Computed values

orthorhombic SnMnS₃ [Pnma] / r²SCAN+rVV10 / field gradient Vzz (Mn) -1.43 ×10²¹ V/m² / field gradient's asymmetry (Mn) 0.63 / quadrupole coupling size (Mn) 11.4 MHz / highest NQR line (Mn) 3.21 MHz / field gradient Vzz (Sn) -12.4 ×10²¹ V/m² / field gradient's asymmetry (Sn) 0.58
Sr2MgIr2 [Immm] / DFT-r2SCAN / mean Bader charge (Sr) 1.28 e / mean Bader charge (Mg) 1.36 e / mean Bader charge (Ir) -1.96 e
tetragonal GaHg₂LiS₄ [I-42m] / DFT-HSE06 / theoretical band gap 1.98 eV
monoclinic Ir₃Rh₇ [C2/m] / DFT-r2SCAN / width of hyperbolic range 0.00 eV / mean interband ε2 from 800 to 2500 nm 63
monoclinic NiTi₂Sb [P2₁/m] / DFT-r2SCAN / states at the Fermi level per eV per atom of its element (Ti 3d) 1.23 / states at the Fermi level per eV per atom of its element (Ni 3d) 0.57 / states at the Fermi level per eV per atom of its element (Sb 5s) 0.007 / states at the Fermi level per eV per atom of its element (Sb 5p) 0.10
tetragonal SnRh₂Ti₂ [P4/mbm] / DFT-r2SCAN / interband ε2 (0.5 eV) 82 / interband ε2 (0.75 eV) 53 / interband ε2 (1 eV) 50 / interband ε2 (1.25 eV) 38 / interband ε2 (1.5 eV) 32 / interband ε2 (2 eV) 33
tetragonal BiZn₂Rh₅La₂ [P4/mbm] / DFT-r2SCAN / states at Fermi level with spin-orbit coupling 0.38 per eV per atom
Hf4Co2IrCu [R-3m] / DFT-r2SCAN / states at the Fermi level 0.37 per eV per atom
tetragonal Ru₄CoZr₅ [P4/mmm] / DFT-r2SCAN / states at the Fermi level per eV per atom of its element (Zr 4d) 0.36 / states at the Fermi level per eV per atom of its element (Co 3d) 0.25 / states at the Fermi level per eV per atom of its element (Ru 4d) 0.18
orthorhombic VO(SO₄)·5H₂O [Pmn2₁] / r²SCAN+U+rVV10 / other spins edge below the valence band top 1.13 eV / other spins edge above the conduction band bottom 0.76 eV
orthorhombic AlNi₂Er₂ [Immm] / DFT-r2SCAN / permittivity at 633 nm (ε1) -2.4 / permittivity at 633 nm (ε2) 19
tetragonal Au₄Ag₂La [I4/mmm] / DFT-r2SCAN / bulk modulus 107 GPa
monoclinic Mo₂Cr₂LaSr₃O₁₂ [Pm] / r²SCAN+U / theoretical band gap 0.45 eV
tetragonal Rh₄YB₄ [P4₂/n] / DFT-r2SCAN / formation energy -0.65 eV per atom
Rb4BaMn3F12 [Im-3m] / r²SCAN+U / net magnetic moment 0.00 μB per atom
tetragonal InAuBa₂ [P4/mmm] / DFT-r2SCAN / mean Bader charge (Ba) 1.16 e / mean Bader charge (Au) -1.19 e / mean Bader charge (In) -1.13 e
monoclinic PrKSiSe₄ [P2₁] / r²SCAN+rVV10 / shear modulus 14.3 GPa / Young's modulus 36.0 GPa / Poisson ratio 0.26 / density 4.36 g/cm³ / hydrostatic bulk modulus 24.0 GPa / universal anisotropy index 0.69 [measured: PrKSiSe4 (monoclinic): density = 4.357 g/cm³ (single crystal, calculated from X-ray cell)]
triclinic Ga₂Au₆BaGe₂ [P-1] / DFT-r2SCAN / plasma frequency 3.94 eV / rms Fermi velocity 6.66 ×10⁵ m/s / resistivity times mean free path 22.8 ×10⁻¹⁶ Ω m² / lowest plasma frequency 3.24 eV / highest plasma frequency 4.93 eV / resistivity times mean free path along best axis 16.7 ×10⁻¹⁶ Ω m²
monoclinic FeTlCl₃ [C2/m] / r²SCAN+U+rVV10 shifted to the HSE06 gap / onset of direct absorption at 1 per μm 3.73 eV / theoretical onset above band gap 0.03 eV / onset of direct absorption at 10 per μm 5.32 eV / direct absorption at 589 nm 0.00 per μm / efficiency of an ideal solar cell 0.5 μm thick by direct absorption 0.3 %
monoclinic BiAgO₃ [C2/m] / DFT-r2SCAN / plasma frequency 0.58 eV / rms Fermi velocity 1.60 ×10⁵ m/s / resistivity times mean free path 301 ×10⁻¹⁶ Ω m² / lowest plasma frequency 0.52 eV / highest plasma frequency 0.67 eV / resistivity times mean free path along best axis 172 ×10⁻¹⁶ Ω m²
trigonal NpMgRbBr₆ [P-31c] / DFT-HSE06 / theoretical least direct gap 3.89 eV
hexagonal Sn₃Ir₂Ti₃ [P-62m] / DFT-r2SCAN / states at the Fermi level per eV per atom of its element (Ti 3d) 0.93 / states at the Fermi level per eV per atom of its element (Ir 5d) 0.35 / states at the Fermi level per eV per atom of its element (Sn 5s) 0.047 / states at the Fermi level per eV per atom of its element (Sn 5p) 0.24
monoclinic Rh₂NiBa₈ [C2/m] / r²SCAN+rVV10 / nearest neighbours (Ba–Rh) 2.74 Å / nearest neighbours (Ba–Ni) 2.96 Å
monoclinic C₁₁H₈N₂ [Cc] / DFT-HSE06 / theoretical least direct gap 3.66 eV / theoretical band gap with spin-orbit coupling 3.44 eV
LaFe4Ga8 [I4/mmm] / DFT-r2SCAN (remark: metallic, and in good metals electrons carry most of the heat) / bulk over shear modulus 1.67 / longitudinal sound speed 4.82 km/s / transverse sound speed 2.78 km/s / mean sound speed 3.09 km/s / Debye temperature 370 K / minimum lattice thermal conductivity 0.93 W/(m K)
K2MnH5 [P4/mmm] / DFT-r2SCAN / mean spins with what they induce (Mn) 3.74 μB
orthorhombic VLaO₃ [Imma] / DFT-HSE06 / sizes of the largest moments within atomic spheres (V) 1.50 μB [measured: VLaO3 (phase not stated): ordered moment = 1.31 μB (for V, 4.2 K)]
Cu2TeBr6 [R-3] / DFT-HSE06 / theoretical band gap 2.23 eV
Tl3Ce3PaS8 [R-3m] / r²SCAN+rVV10 / nearest neighbours (Pa–S) 2.74 Å / nearest neighbours (Ce–S) 2.85 Å / nearest neighbours (Tl–S) 3.24 Å
tetragonal ZnAgLaSr [P4mm] / DFT-r2SCAN / mean Bader basin volume (Sr) 22.1 Å³ / mean Bader basin volume (La) 25.3 Å³ / mean Bader basin volume (Ag) 34.4 Å³ / mean Bader basin volume (Zn) 31.8 Å³
monoclinic La₅S₇ [C2/m] / r²SCAN+rVV10 / formation energy -2.49 eV per atom
orthorhombic InLaSr [Pnma] / DFT-r2SCAN / states at the Fermi level per eV per atom of its element (Sr 4d) 0.061 / states at the Fermi level per eV per atom of its element (La 5d) 0.13 / states at the Fermi level per eV per atom of its element (La 4f) 0.013 / states at the Fermi level per eV per atom of its element (In 5s) 0.002 / states at the Fermi level per eV per atom of its element (In 5p) 0.063